| formula | system | functional | remark | calculated band gap (counting any defect levels) [eV] |
|---|---|---|---|---|
| layered hexagonal (held flat) GaN with Ca on 6.25% of the cation sites and compensating vacancies on 2.08% of the N sites | stress-free, one quasi-random Ga45Ca3N47 cell | HSE06 on r2SCAN+rVV10 geometries | this method missed its lab check | 1.63 |
| Al-substituted Pbca HfO2 (antipolar orthorhombic), Al/(all cations) = 12.5%, compensating O vacancy site fraction = 3.12% | zero stress, one Hf28Al4O62 special quasirandom structure (SQS) | LDA | not checked against measurements | 3.86 |